{"compound": "(-111) facet of monoclinic HfO2 bearing 2.3 terminal and 2.3 bridging hydroxyl (OH) groups per square nanometer", "system": "reaction [C6H6N]* + HfCl4 → Cl* + [C6H6N]HfCl3 at a full inhibitor layer of aniline (bound by aniline + OH* → C6H6N* + H2O; 4.6 per nm²), 1.31 nm² cell", "method": "optB88-vdW//r2SCAN+rVV10", "remark": "not checked against measurements", "reaction energy to the adsorbed products, relative to the separated reactants [eV]": -0.43, "net reaction energy with reactants and products at infinite separation [eV]": 0.49}
{"compound": "clean W(110)", "system": "reaction SiH2(NEt2)2 → SiH(NEt2)2* + H* (SiH2(NEt2)2 = bis(diethylamino)silane) at a full inhibitor layer of aniline (bound by aniline → C6H6N* + ½ H2; 2.7 per nm²), 1.48 nm² cell, gas at 10 Pa", "method": "transition-state theory on r2SCAN+rVV10", "remark": "not checked against measurements; assumes that the H is carried off; from a constrained structure, not a true saddle; the top may be a constrained point on the way into the layer; with estimated vibrations", "log10 of the net rate per site in s⁻¹ at 150 °C, ignoring competing reactions": 0.4, "log10 of the net rate per site in s⁻¹ at 250 °C, ignoring competing reactions": -0.2, "log10 of the net rate per site in s⁻¹ at 350 °C, ignoring competing reactions": -0.5}
{"compound": "Ru(0001) surface covered by a quarter monolayer of oxygen on hcp sites in a (2×2) pattern", "system": "reaction Ru(EtCp)2 → C14H17Ru* + H* (by C-H scission, on the surface's metal atoms; Ru(EtCp)2 = bis(ethylcyclopentadienyl)ruthenium) at a full inhibitor layer of (dimethylamino)trimethylsilane (bound by SiMe3(NMe2) → SiC3H9* + C2H6N*; 1.1 per nm²), less one molecule per cell,, 1.76 nm² cell", "method": "r2SCAN+rVV10", "remark": "not checked against measurements", "transition-state energy referenced to the reactants at infinite separation [eV]": -1.03, "transition-state energy relative to the adsorbed state [eV]": 0.46, "ΔE‡ shift of the TS level by the inhibitor (inhibited − uninhibited, best site on each) [eV]": 0.07, "reaction energy to the adsorbed products, relative to the separated reactants [eV]": -1.37}
{"compound": "amorphous SiO2 with 4.1 OH per nm², carrying the product of O-H* + Ru(cymene)(chd) → O-Ru(cymene)(chd·H)*", "system": "H2 adsorbed, 1.45 nm² cell", "method": "transition-state theory on r2SCAN+rVV10", "remark": "not checked against measurements; one patch of a glass that a learned potential made; the precursor's own reaction is doubtful; the slab has a lower form", "kB T² d ln k_des/dT for molecular desorption at 250 °C [eV]": 0.05, "log10 A (s⁻¹), molecular desorption, 250 °C": 12.1, "decadic logarithm of the molecular desorption rate constant in s⁻¹ at 150 °C": 11.5, "decadic logarithm of the molecular desorption rate constant in s⁻¹ at 250 °C": 11.6, "decadic logarithm of the molecular desorption rate constant in s⁻¹ at 350 °C": 11.6, "decadic logarithm of the molecular desorption rate constant in s⁻¹ at 450 °C": 11.7}